Calculated properties

compound, space group, theory, calculated VBM–CBM gap [eV]
NaHgSe, C2/m, optB88-vdW, 1.35
Ba2InSi3, Cm, HSE06, 0.00